First-principles data

r2SCAN meta-GGA run on VMnH4 (space group P4/mmm) finished: ΔEf = -0.17 eV/atom
r2SCAN+rVV10 run on Ni2CrSe3 (space group Pmmn) finished: ΔEf = -0.41 eV/atom